Simulation summary

crystal & symmetry & experimental value & theory & remark & B/G ratio & longitudinal acoustic velocity [km/s] & transverse elastic wave velocity vt [km/s] & average speed of sound [km/s] & Debye temperature TD [K] & glass limit of κ_lat [W/m·K] \\
\hline
scandium indium selenide ScInSe2 & R-3m, No. 166 & - & r²SCAN+rVV10 & - & 1.68 & 4.03 & 2.32 & 2.58 & 263 & 0.56 \\
intermetallic ScMg6Zn6 & Immm, No. 71 & - & r2SCAN & metallic, and in good metals electrons carry most of the heat & 1.39 & 5.42 & 3.29 & 3.63 & 414 & 0.98 \\
intermetallic Ir2CrAl & I4/mmm, No. 139 & - & r2SCAN & metallic, and in good metals electrons carry most of the heat & 1.86 & 5.53 & 3.09 & 3.44 & 429 & 1.1 \\
ordered Ga0.7Al0.3 & P-1, No. 2 & - & r2SCAN & metallic, and in good metals electrons carry most of the heat & 3.46 & 4.08 & 1.86 & 2.10 & 240 & 0.64 \\
BaB6 & Pm-3m & Debye temperature 824 K & r2SCAN & - & 1.08 & 8.81 & 5.67 & 6.23 & 831 & 2.3 \\
intermetallic Ta2V3Ga & R-3m, No. 166 & - & r2SCAN & metallic, and in good metals electrons carry most of the heat & 2.61 & 5.24 & 2.64 & 2.96 & 358 & 0.97 \\
titanium monosulfide & I4_1md, No. 109 & - & r2SCAN & - & 1.37 & 8.13 & 4.94 & 5.46 & 662 & 1.7 \\
intermetallic SrLa3Ru & Cmmm, No. 65 & - & r2SCAN & metallic, and in good metals electrons carry most of the heat & 2.11 & 2.95 & 1.59 & 1.77 & 157 & 0.30 \\
intermetallic HfNiIr & P6_3/mmc, No. 194 & - & r2SCAN & metallic, and in good metals electrons carry most of the heat & 2.91 & 4.60 & 2.23 & 2.51 & 305 & 0.84 \\
hafnium nitride Hf4N5 & I4/m, No. 87 & - & r2SCAN & metallic, and in good metals electrons carry most of the heat & 1.52 & 6.09 & 3.60 & 3.99 & 512 & 1.4 \\
Ba3GaO & Pnma & - & r²SCAN+rVV10 & metallic, and in good metals electrons carry most of the heat & 2.31 & 3.33 & 1.75 & 1.95 & 185 & 0.38 \\
LaPd2Al10 & Fmmm & - & r2SCAN & metallic, and in good metals electrons carry most of the heat & 2.03 & 5.97 & 3.25 & 3.63 & 419 & 1.0 \\
intermetallic Nb6MnAl & Pm-3, No. 200 & - & r2SCAN & metallic, and in good metals electrons carry most of the heat & 1.80 & 6.01 & 3.40 & 3.78 & 435 & 1.1 \\
C24H23BrO3 & P1 & - & r²SCAN+rVV10 & - & 2.85 & 3.37 & 1.65 & 1.85 & 260 & 0.83 \\
Hf4CoNi & I422 & - & r2SCAN & metallic, and in good metals electrons carry most of the heat & 4.10 & 3.64 & 1.56 & 1.76 & 201 & 0.55 \\
ZnC6H2O4N2·2H2O & P-1 & - & r²SCAN+rVV10 & - & 2.12 & 4.77 & 2.57 & 2.87 & 409 & 1.3 \\
C15 YbNi2 & - & - & r2SCAN & metallic, and in good metals electrons carry most of the heat & 2.23 & 4.16 & 2.21 & 2.47 & 300 & 0.80 \\
magnesium indium aluminum fluoride MgInAlF6 & P312, No. 149 & - & r2SCAN & - & 2.71 & 4.40 & 2.19 & 2.46 & 296 & 0.80 \\
ScRuSbO6 & P4_2nm, No. 102 & - & r2SCAN & - & 2.17 & 7.74 & 4.14 & 4.62 & 611 & 1.8 \\
M'-fergusonite europium orthotantalate & - & - & r2SCAN & - & 2.09 & 5.37 & 2.90 & 3.24 & 413 & 1.1 \\
MgTiAl2 & P4/mmm & - & r2SCAN & metallic, and in good metals electrons carry most of the heat & 1.16 & 7.80 & 4.94 & 5.43 & 632 & 1.5 \\
C4H6N2O4 & P-1 & - & r²SCAN+rVV10 & - & 2.26 & 4.33 & 2.29 & 2.56 & 372 & 1.2 \\
intermetallic Ni2Ru & C2/m, No. 12 & - & r2SCAN & metallic, and in good metals electrons carry most of the heat & 2.11 & 6.19 & 3.34 & 3.73 & 490 & 1.4 \\
La3Ga2AlO9 & P-3m1 & - & r2SCAN & - & 1.65 & 7.21 & 4.18 & 4.63 & 613 & 1.7 \\
ordered Hf0.5Ti0.5Pd2Zn & P4/mmm, No. 123 & - & r2SCAN & metallic, and in good metals electrons carry most of the heat & 4.78 & 4.48 & 1.81 & 2.05 & 246 & 0.73 \\
niobium nickel phosphide NbNiP & Pnma, No. 62 & - & r2SCAN & metallic, and in good metals electrons carry most of the heat & 2.23 & 6.90 & 3.66 & 4.09 & 519 & 1.4 \\
Zr10Sn3Sb3 & P-62m & - & r2SCAN & metallic, and in good metals electrons carry most of the heat & 3.40 & 4.48 & 2.06 & 2.32 & 244 & 0.60 \\
nickel indium germanide Ni2InGe & P2_1/m, No. 11 & - & r2SCAN & metallic, and in good metals electrons carry most of the heat & 2.54 & 4.76 & 2.42 & 2.71 & 326 & 0.87 \\
intermetallic ZrIrPd2 & P4/mmm, No. 123 & - & r2SCAN & metallic, and in good metals electrons carry most of the heat & 2.13 & 5.19 & 2.79 & 3.11 & 369 & 0.95 \\
intermetallic Ti8VBi2 & C2/m, No. 12 & - & r2SCAN & metallic, and in good metals electrons carry most of the heat & 1.99 & 4.77 & 2.62 & 2.92 & 329 & 0.80 \\
potassium copper sulfide KCuS & Pnma, No. 62 & - & r²SCAN+rVV10 & - & 4.53 & 3.18 & 1.31 & 1.49 & 145 & 0.35 \\
magnesium antimonide MgSb2 & Immm, No. 71 & - & r²SCAN+rVV10 & metallic, and in good metals electrons carry most of the heat & 2.09 & 4.04 & 2.18 & 2.44 & 245 & 0.53 \\